bare (101) surface of anatase TiO₂, reaction Sn(NMe2)4 → Sn(NMe2)3* + NMe2* (dissociative adsorption), cell area 1.16 nm² by r2SCAN+rVV10 (remark: crowded by its periodic images) -> saddle-point distance R(Sn···O) of the bond formed in the reaction 2.01 angstrom, saddle-point distance R(N···Ti) of the bond formed in the reaction 2.02 angstrom, saddle-point distance R(Sn···N) of the bond broken in the reaction 2.81 angstrom